[RPBE//rev-vdW-DF2] SiH3OC(CH3)(CHC(CH3)(O))(ads) → SiH2OC(CH3)(CHC(CH3)(O))(ads) + H(ads) on Ir(211) (remark: a lower, chelated state may have been missed; it probably has a faster way to split; the saddle is mainly another motion than the bond's breaking): transition-state energy relative to the adsorbed reactant = 0.35 eV
[rev-vdW-DF2] the reaction CH3CHCH* → CH2CHCH* + H* on Si-terminated CoSi2(111) (remark: this method missed its lab check): transition-state energy relative to the adsorbed reactant = 1.25 eV